First-principles data

crystal  theory  remark  energy of adsorption from the free atom (negative for stable adsorption) [eV]
single Mn atom adsorbed on Os(0001)  DFT-PBEsol  the same calculation in r2SCAN+rVV10 missed its lab check on metal adatoms  -4.232
a single O adatom on Rh(100)  RPBE  not checked against measurements  -4.576
individual manganese atom adsorbed on the (110) surface of tungsten under an equibiaxial compressive strain of 1.5%  r2SCAN+rVV10  this method missed its lab check on metal adatoms  -3.529
a single Rh adatom on two layers of pseudomorphic Rh on Cu(111)  DFT-PBEsol  the same calculation in r2SCAN+rVV10 missed its lab check on metal adatoms; the adatom is partly embedded, or the surface buckles under it; the added element's arrangement is assumed  -5.832